Simulation summary

When ScTiCoRu (P4mm) is calculated with r²SCAN, the volume is 14.9 A^3/atom.

We ran r²SCAN on orthorhombic ordered Mg0.5Hg0.5S (Pmc2_1) and found that its K0 is 58 GPa.

We ran r²SCAN+U on LiMoF4 (P21/c) and found that its Néel temperature is 3.6 K, its molecular-field ordering temperature is 5.8 K, its Weiss constant θ is -5.2 K, its energy span of the magnon dispersion is 1.1 meV, its max. magnon speed is 0.38 km/s and its smallest spin wave velocity is 0.18 km/s.

When orthorhombic In1 O1 Sb1 Sc4 (Cmcm) is calculated with r²SCAN, the Sb 5s electron count per atom (filled states) is 1.6, the EF-referenced center of mass of the occupied Sb 5s partial DOS is -10.42 eV, the Sb 5p electron count per atom (filled states) is 4.0, the EF-referenced center of mass of the occupied Sb 5p partial DOS is -3.59 eV, the O 2p electron count per atom (filled states) is 4.9 and the EF-referenced center of mass of the occupied O 2p partial DOS is -6.82 eV.

When azurite Cu3(CO3)2(OH)2 is calculated with r²SCAN+U, the mean Bader charge on copper atoms is 1.27 e, the mean Bader charge on hydrogen atoms is 0.63 e, the mean Bader charge on carbon atoms is 2.38 e and the mean Bader charge on oxygen atoms is -1.23 e.

We ran HSE06 on orthorhombic I1 S1 Sc1 (Pmmn) and found that its computed Eg (direct) is 2.74 eV, its computed band gap with SOC is 2.47 eV and its computed direct band gap with SOC is 2.57 eV.

When Zr2Ti5Ni2Zn (P4/mbm) is calculated with r²SCAN, the absolute value of eQV_zz/h at the nickel nucleus is 25.9 MHz, the highest ν_NQR(Ni) is 13.0 MHz, the Vzz(Zn) is -0.73 ×10²¹ V/m², the Zn quadrupolar asymmetry parameter ηQ is 0.00, the absolute value of eQV_zz/h at the zinc nucleus is 2.16 MHz and the highest ν_NQR(Zn) is 0.647 MHz.

We ran r²SCAN+rVV10 on tetragonal Bi1 In1 Sn2 (P4/mmm) and found that its K0 is 51 GPa.

We ran r²SCAN on Rb3NaCa2F9 (P-3m1) and found that its volume is 17.5 A^3/atom.

We ran r²SCAN+U on trigonal Cl6 In1 Pu1 V1 (P-31c) and found that its largest sphere-integrated spin magnetic moment is 4.72 μ_B.

When tetragonal Al1 Pa1 Tc2 (P4/mmm) is calculated with r²SCAN, the ρλ along the worst axis is 10.3 ×10⁻¹⁶ Ω m².

We ran r²SCAN on monoclinic Li1 O3 P1 (P2_1/c) and found that its mean Bader charge on lithium atoms is 0.91 e, its mean Bader charge on phosphorus atoms is 3.87 e and its mean Bader charge on oxygen atoms is -1.60 e.

We ran r²SCAN+rVV10 on C10H14ClNO3 (P21) and found that its average Bader volume per C atom is 9.4 Å^3, its average Bader volume per H atom is 5.2 Å^3, its average Bader volume per O atom is 16.8 Å^3, its average Bader volume per N atom is 12.3 Å^3 and its average Bader volume per Cl atom is 32.9 Å^3.

When triclinic Au1 Br6 Mn1 Tl2 (P1) is calculated with r²SCAN+U+rVV10 shifted to the HSE06 gap, the n∞ is 2.85, the high-frequency dielectric constant ε∞ is 8.11, the RI at 589 nm is 1.98, the birefringence Δn at long wavelengths is 0.737, the Δn at 589 nm is 0.491 and the direct absorption edge (α = 1 μm⁻¹) is 0.78 eV.

When trigonal B1 In4 N3 Ti8 (P-3m1) is calculated with r²SCAN, the mean Bader charge on titanium atoms is 1.41 e, the mean Bader charge on indium atoms is -0.85 e, the mean Bader charge on boron atoms is -1.96 e and the mean Bader charge on nitrogen atoms is -1.97 e.

When trigonal Cl8 Cu1 Mn2 Tl3 (P-3m1) is calculated with r²SCAN+U+rVV10, the electron density-of-states effective mass is 3.2 m_e, the conduction-band effective DOS at 300 K is 1.4e+20 cm^-3, the spacing of the two lowest conduction bands in the spin channel of the CBM is 0.03 eV, the effective mass (holes) is 8.0 m_e, the mdh* is 8.7 m_e and the 300 K effective density of valence-band states NV is 6.4e+20 cm^-3.

When Sc3AlO6 (Cmc21) is calculated with r²SCAN, the B/G ratio is 2.33, the compressional wave velocity is 8.39 km/s, the speed of sound (transverse waves) is 4.39 km/s, the average sound speed v_avg is 4.91 km/s, the ΘD is 659 K and the minimum lattice thermal conductivity is 1.9 W/(m K).

We ran r²SCAN on tetragonal B2 Os1 Ta2 (P4/mnc) and found that its ε″ (interband, 3 eV) is 18 and its ε″ (interband, 5 eV) is 14.

When monoclinic Cu2 La2 Ru1 (C2/m) is calculated with r²SCAN, the R at λ = 450 nm is 55 %, the R at λ = 550 nm is 57 %, the R at λ = 633 nm is 57 % and the R at λ = 650 nm is 57 %.

When La8CO4N3 (R-3m) is calculated with r²SCAN, the real part of the dielectric constant at a wavelength of 633 nm is 0.81 and the ε2 at 633 nm is 2.0.

We ran r²SCAN on hexagonal Co3 Ni2 Y1 (P6/mmm) and found that its ρλ along the worst axis is 11.6 ×10⁻¹⁶ Ω m² and its transport spin polarization is 41 %.

When monoclinic Cr1 O6 Ru1 Sr2 (C2/m) is calculated with HSE06, the computed band gap Eg is 2.04 eV.

We ran r²SCAN + spin-orbit coupling on rhombohedral Ba8 Cl4 P3 Rh1 (R-3m) and found that its spin-orbit-induced spin splitting in the valence band is 0.00 meV, its VB spin-splitting coefficient α is 0.00 eV Å, its energy separation of the spin-split conduction bands is 0.00 meV and its CB spin-splitting coefficient α is 0.00 eV Å.

We ran r²SCAN + spin-orbit coupling on monoclinic Cs1 Rb1 S4 W1 (P2_1/m) and found that its spin-orbit-induced spin splitting in the valence band is 0.00 meV, its VB spin-splitting coefficient α is 0.00 eV Å, its energy separation of the spin-split conduction bands is 0.00 meV and its CB spin-splitting coefficient α is 0.00 eV Å.